crystal & space group & functional & remark & result \\
\hline
CuAuIn$_{4}$ & P4/mmm & rMS-RPBEl & doubtful & mixing energy relative to AuIn$_{2}$ and CuIn$_{2}$ in the Fm-3m structure -1.558 meV per atom \\
SrCoAl6 & P4/mmm & DFT (LDA) & - & DOS near E$_{F}$ (about ±0.2 eV) 0.395 states/eV per atom \\